Simulation summary

compound & case & method & remark & result \\
\hline
amorphous InGaZnO$_{4}$ & O atom (neighbours Ga at 1.80 Å (which has 3 O), Ga at 1.86 Å (5 O), Zn at 2.00 Å (4 O); 3.19 Å from the defect) at an O vacancy holding one H (charge 0; as H on metal; the missing O was bonded to 2 Ga and 1 Zn; nearest metals Ga at 1.7 Å, Ga at 1.8 Å, Zn at 2.0 Å, Zn at 3.8 Å and In at 3.8 Å) & DFT-r2SCAN & not checked against measurements; a learned potential made the glass; it may ionize in a larger cell; this form is never the stable one in HSE06 & isotropic ¹⁷O hyperfine coupling -60.6 MHz; principal ¹⁷O hyperfine value (smallest in size) -45.7 MHz; principal ¹⁷O hyperfine value (middle in size) -45.9 MHz; principal ¹⁷O hyperfine value (largest in size) -90.2 MHz \\
monoclinic HfO$_{2}$(001) after fluorination, with 7.6 F atoms/nm² in bridge sites & surface Hf atom (bonded to 4 O and 2 F, and to O of the adsorbate; 1.1 Å below the adsorbate-free surface's top heavy atom) beside intact adsorbed O3, adsorbate coverage of 0.95 per nm² & r2SCAN ΔSCF on r2SCAN+rVV10 geometries & its lab check passed, but had no case like this; one of several forms of this termination; the surface is metastable, as it has a lower form; less sure for a transition metal in a compound & core-level Hf 4f7/2 binding-energy shift (relative to the substrate's own line) 0.16 eV; initial-state part of the Hf 4f7/2 shift (relative to the substrate's own line) -0.11 eV; final-state (screening) part of the Hf 4f7/2 shift (relative to the substrate's own line) 0.27 eV \\